DFT results

## shorted FeCAP made of (111)-oriented Pca21 Hf0.5Zr0.5O2 and Ru(0001) electrodes, 6 cation planes thick, ordered alloy, hcp Ru strained to fit the film, abrupt single-domain model, polarization counted from cubic fluorite, polarized from bottom to top, with one added O atom just under cation plane 3 from the bottom (by its place in the cubic fluorite), one per 45 Å², neutral cell, planes counted from the interface that the polarization points away from
r2SCAN+rVV10 results
remark: not checked against measurements; the defect may be spread over several sites
DOS(EF) of cation plane 1: 0.031 per eV per cation
DOS(EF) of cation plane 2: 0.0012 per eV per cation
DOS(EF) of cation plane 3: 5.8e-05 per eV per cation
DOS(EF) of cation plane 4: 0.00029 per eV per cation
DOS(EF) of cation plane 5: 0.0055 per eV per cation
DOS(EF) of cation plane 6: 0.11 per eV per cation